Q: What does PBE0@PBE give for CaHfO$_{2}$Se (#38) (10 GPa)?
A: The computed band gap is 4.50 eV.